aqueous-phase conversion of [Ga(H₂O)₆]³⁺ to [Ga(C₇H₃NO₄)(H₂O)₃]⁺ by uptake of C₇H₃NO₄²⁻ and loss of 3 H₂O, ligand, in any protonation state: dipicolinate by PBE0-D3(BJ)/SMD//B3LYP-D4 with 12 explicit outer waters (remark: the same calculation in ωB97M-V/SMD missed its lab check; the method's mean absolute error on like measurements is 2.2 log units; a structure keeps a stray imaginary mode) → log₁₀ K_bind (25 °C) 16.8
gas-phase ion-pair formation e⁻ + InMe2(CH2SiMe3) → InMe2⁺ + CH2SiMe3⁻ + e⁻ by ωB97M-V//ωB97X-D3(BJ) (remark: not checked against measurements) → thermochemical reaction threshold ΔE(0 K) 7.76 eV
O vacancy occupied by a single H atom in amorphous In-Ga-Zn-O (In:Ga:Zn = 5:1:3) by HISS (remark: a learned potential made the glass; not checked against measurements) → standard deviation over vacancy sites of the energy change per H on trapping H from H₂ gas, charge 0 for the empty and +1 for the filled vacancy, Fermi level at the conduction band minimum (CBM) 0.38 eV, standard deviation over vacancy sites of the energy change per H on trapping H from H₂ gas, charge +2 for the empty and +1 for the filled vacancy, Fermi level at the conduction band minimum (CBM) 0.27 eV
amorphous In-Ga-Zn oxide (In:Ga:Zn = 1:4:1), Ga atom (bonded to 5 O at 1.83 to 2.15 Å), defect-free, quenched sample 2 by HSE06 on r2SCAN geometries (remark: such values missed their lab check; a learned potential made the glass) → ⁷¹Ga QCC (C_Q) 19.4 MHz